Simulation summary

| Formula | Symmetry | Case | Method | Result |
|---|---|---|---|---|
| Ta3Mo2 | I4/mmm | - | DFT-r2SCAN | unit cell dimension a 3.232 Å; unit cell dimension c 16.16 Å |
| KAgCO3 | Ibca | Ga substituting for C, 1 in 4 | DFT-r2SCAN | unit cell dimension a 5.780 Å; b 5.866 Å; unit cell dimension c 21.14 Å; mean dopant-site bond length (CN = 3) 1.770 Å; volume change per atom 3.539 % |
| NbMo7 | R-3m | Sc substituting for Nb, 1 in 4 | DFT-r2SCAN | unit cell dimension a 8.958 Å; unit cell dimension c 10.99 Å; mean dopant-site bond length (CN = 8) 2.791 Å; volume change per atom 0.162 % |
| tetragonal vanadium molybdenum oxide (VMoO$_{5}$) | P4/n | antimony substituting for vanadium, 1/4 substitution | r2SCAN+rVV10 | unit cell dimension a 6.724 Å; volume change per atom 6.847 % |
| Au4Hf2ZrSn4 | Fmm2 | Zn substituting for Sn (site 1 of 2), 1 in 12 | DFT-r2SCAN | unit cell dimension a 9.078 Å; b 9.082 Å; unit cell dimension c 12.81 Å; mean dopant-site bond length (CN = 4) 2.768 Å; volume change per atom -0.375 % |
| Sr$_{2}$SeBr$_{2}$ | - | isolated sheet | DFT-HSE06 | unit cell dimension a 4.509 Å; distance between the outermost atomic planes 6.753 Å |
| monoclinic potassium niobium oxide (KNbO$_{3}$) | Pm | rhodium substituting for niobium, 1/6 substitution | DFT-r2SCAN | unit cell dimension a 3.967 Å; b 3.967 Å; unit cell dimension c 4.055 Å; mean dopant-site bond length (CN = 6) 1.972 Å; volume change per atom -1.926 % |
| rhombohedral Al$_{7}$P$_{3}$As$_{4}$ | R3m | - | DFT-r2SCAN | unit cell dimension a 3.953 Å; unit cell dimension c 67.80 Å |